Simulation summary

Compound & Symmetry & Theory & Remark & Result & measured \\
\hline
LuInTe2 & R-3m & r2SCAN+rVV10 & - & calculated band gap 0.00 eV & - \\
Na$_{3}$ScTiS$_{5}$ & Cm & vdW-DF3-opt2 & - & magnetic moment 0.00 μB/atom & - \\
Au$_{2}$CrF$_{7}$ & C2/m & r2SCAN+U & - & magnetic moment 0.00 μB/atom & - \\
K$_{2}$HgGeS$_{4}$ & I$\bar{4}$2m & HSEsol & - & volume 24.1 Å³/atom & - \\
Na2Zn6O7 & C2/m & r²SCAN & - & shear modulus 35.1 GPa; Young's modulus 93 GPa & - \\
Na8Li3Au5O8 & Amm2 & r2SCANh & - & volume 16.0 Å³/atom & - \\
boron trioxide & Fdd2 & HSE06 & - & calculated band gap 7.67 eV & B2O3 (amorphous): optical gap 7.2 eV \\
Sr2TaMoO6 & I4/m & r2SCAN+rVV10 & - & density 7.05 g/cm³; cohesive energy 6.57 eV/atom & - \\
Ba$_{3}$FeIrO$_{7}$ & I4mm & r²SCAN & - & calculated band gap 0.00 eV & - \\
BaHgO$_{2}$ & P6$_{3}$/mmc & r²SCAN & - & density 6.66 g/cm³; energy above competing phases 37 meV/atom; cohesive energy 3.79 eV/atom & - \\
Sc$_{2}$Hf$_{5}$O$_{13}$ & P1 & HSE06 & - & calculated band gap 6.01 eV & - \\
Cs$_{3}$H$_{2}$PO$_{3}$(HPO$_{3}$) & Cm & r²SCAN & - & density 3.51 g/cm³; cohesive energy 4.22 eV/atom & - \\
ZnBeS2 & R3m & r²SCAN & - & density 3.39 g/cm³; energy above competing phases 51 meV/atom; cohesive energy 3.85 eV/atom & - \\
Cs$_{2}$RbIrCl$_{6}$ & Fm$\bar{3}$m & r2SCAN+rVV10 & - & magnetic moment 0.00 μB/atom & - \\
NaBa$_{2}$AgH$_{6}$ & Fm$\bar{3}$m & HSE06 & - & calculated band gap 1.84 eV & - \\
CaNi2Sn2 & P21/m & PBE & - & bulk modulus 78 GPa & - \\
ThRuIrAs$_{2}$ & P4/nmm & r²SCAN & - & magnetic moment 0.00 μB/atom & - \\
ScAl(OH)$_{6}$ & R$\bar{3}$ & r2SCAN+rVV10 & - & calculated band gap 5.67 eV & - \\
Be$_{4}$UN$_{4}$ & P$\bar{3}$m1 & r²SCAN & the magnetic order is undecided & magnetic moment 0.08 μB/atom & - \\
CdI2 & P42/nmc & PBE & - & formation energy -0.62 eV/atom & CdI2 (phase not stated): formation enthalpy -48.4 kcal/mol, or -0.6996 eV/atom (298 K) \\
silicon & I$\bar{4}$2d & HSE06 & - & calculated least direct gap 1.62 eV & Si (Fd-3m): smallest direct gap 3.5 eV (single crystal, approximate) \\
Rb$_{3}$Pt$_{2}$Ag & Ibam & HSE06 & - & calculated band gap 1.63 eV & - \\
Zn$_{3}$Be$_{2}$O$_{5}$ & Cmc2$_{1}$ & PBE & - & density 4.96 g/cm³; cohesive energy 4.55 eV/atom & - \\
Cs$_{3}$TlMo$_{2}$O$_{8}$ & P$\bar{3}$m1 & HSE06 & - & calculated least direct gap 5.73 eV & - \\